Computed values

Fe2CaSi2N (I4/mmm) by DFT-LDA -> DOS within ~0.2 eV of EF 0.536 states/eV per atom, spin polarisation near the Fermi level -25.05 %, largest single-site spin moment (m_max) 1.413 Bohr magnetons
VWTiRu intermetallic (F-43m) by DFT (r2SCAN) -> DOS within ~0.2 eV of EF 0.561 states/eV per atom, Fermi velocity averaged over the Fermi surface 4.645 10⁵ m/s, arithmetic mean of the Voigt and Reuss shear moduli 76.07 GPa, E_Hill 206.4 GPa, C11 379.2 GPa, C12 171.0 GPa
VCo2 intermetallic (Immm) by PBEsol+SOC -> DOS within ~0.2 eV of EF 1.430 states/eV per atom, largest single-site spin moment (m_max) 0.772 Bohr magnetons, maximum absolute site-resolved orbital moment m_orb 0.038 Bohr magnetons
TaSn2S2Se4 (P3m1) by rev-vdW-DF2 -> DOS within ~0.2 eV of EF 0.316 states/eV per atom
tin boride SnB (R3m) by DFT (PBEsol) -> DOS within ~0.2 eV of EF 0.268 states/eV per atom, Fermi velocity averaged over the Fermi surface 10.48 10⁵ m/s, orientationally averaged unscreened plasma frequency 7.440 eV, ħω_p,ab 8.244 eV, free-carrier plasma energy in the c direction 5.489 eV, ρ × λ (directional average) 11.19 10⁻¹⁶ Ω m²
MnNbAl intermetallic (P63/mmc), lattice fixed to that of TiNbAl by DFT-LDA (remark: doubtful) -> DOS within ~0.2 eV of EF 0.842 states/eV per atom
Nb3VCN3 (P3m1) by BLYP -> DOS within ~0.2 eV of EF 0.411 states/eV per atom
Mg2Pd2Al intermetallic (Immm), +1% [001] uniaxial strain by AM05 -> DOS within ~0.2 eV of EF 0.382 states/eV per atom